DFT results

With r²SCAN, we obtain for HfWTi<sub>2</sub>O<sub>8</sub> (space group C222) (remark: doubtful: it includes the strain energy of another functional's geometry) a formation energy from the elements of -3.07 eV atom⁻¹.
With GGA-PBEsol, we obtain for ordered GaP<sub>0.4</sub>As<sub>0.6</sub> (space group R3m) a formation energy from the elements of -0.34 eV atom⁻¹.
With GGA-PBE, we obtain for LuGaO3 (space group I4/mcm) a formation energy from the elements of -2.56 eV atom⁻¹.
With r2SCAN+rVV10, we obtain for CdZn<sub>2</sub>OTe<sub>2</sub> (space group Cm) (remark: doubtful: it includes the strain energy of another functional's geometry) a formation energy from the elements of -0.68 eV atom⁻¹.